DFT results

1. I-42d CuAlTe2(110) on F-43m ZnTe(110): r2SCAN+rVV10 with dielectric-dependent hybrid r2SCAN band edges VBM of CuAlTe2 relative to ZnTe 0.32 eV
2. Ir(001) bonded to B-type pentoxide-structured Ta2O5(100): r2SCAN+rVV10 with HSE06 band edges n-type SBH 1.62 eV